Simulation summary

Cu2O(100) model of Cu native oxide with 5.6 bridging OH nm⁻² compared with amorphous HfO2 with 6.7 OH nm⁻², initial uptake of tetrakis(dimethylamido)hafnium after the inhibitor butylphosphonic acid (100 Pa; a layer with a one-molecule gap in each cell wherever it stays), under 10 Pa of precursor / transition-state theory on optB88-vdW//r²SCAN+rVV10 (no better than guessing on published processes) (remark: r2SCAN+rVV10 missed its lab check on sticking probabilities; first steps on ideal surfaces, not a film's selectivity; one patch of a glass that a learned potential made; the limits are for a further step that takes 1 s or no time; this approach missed its lab check on selectivity; uptake on HfO2 may be too high; uptake on oxidised Cu is rough) / lower limit of log10 of the uptake rate on oxidised Cu over that on HfO2 (350 °C): -21.3 / upper limit of log10 of the uptake rate on oxidised Cu over that on HfO2 (350 °C): -19.7